Computed values

1. melt-quenched amorphous InGaZnO4 (quench rate 270 K/ps), O atom (bonded to 4 In; to 3 In without the defect; 2.60 Å from the defect) at interstitial H (charge -1; as H on metal; nearest metals In at 1.8 Å, In at 1.9 Å, In at 2.6 Å, Zn at 3.2 Å and In at 3.6 Å): r2SCAN (remark: not checked against measurements; a learned potential made the glass; usually not the lowest form at this charge; without the cell's charged background, about 0.2 eV higher per unit of positive charge; with the core hole its sign may differ) initial-state O 1s binding-energy shift (relative to its element's mean in the defect-free film) 0.06 eV, initial-state O 1s binding-energy shift (relative to the same atom without the defect) 0.09 eV